Simulation summary

| Crystal | Space group | System | Functional | Result |
|---|---|---|---|---|
| Fe1 Ni4 Pt4 | I4/mmm, tetragonal | Vac_Fe[0] center | r²SCAN | change of the net moment by a vacancy -3.33 μB |
| O9 Ru3 Sr1 | P6/mmm, hexagonal | - | r²SCAN | energy of formation -1.26 eV per atom |
| MgCu2-type ScFe2 | - | (210) facet | r²SCAN | surface energy 2.12 J/m² |
| Ag3 Al1 | Pmmn, orthorhombic | (121) facet | r²SCAN | surface energy 1.02 J/m² |
| Zn8Ta7O24(PO4) | Cm | - | r2SCANh | volume 13.1 Å³ per atom |
| Al2 Hg1 S2 | R-3m, rhombohedral | (0001) facet | r2SCAN+rVV10 | semilocal electron affinity 4.45 eV; semilocal ionisation energy 5.44 eV |
| C1 Nb3 Si1 | Cmcm, orthorhombic | (130) facet | r²SCAN | adsorption energy of H by r2SCAN -1.12 eV; adsorption energy of NH2 by r2SCAN -1.11 eV; adsorption energy of H less that of NH2 by r2SCAN -0.01 eV |
| Cl3 Gd1 I3 K3 | R3, rhombohedral | - | an estimate of Ce³⁺'s light (r2SCAN+U ΔSCF and a learned potential's force constants) | estimated Stokes shift of Ce³⁺ 0.11 eV; estimated width of each of Ce³⁺'s two emission bands at 300 K 126 meV |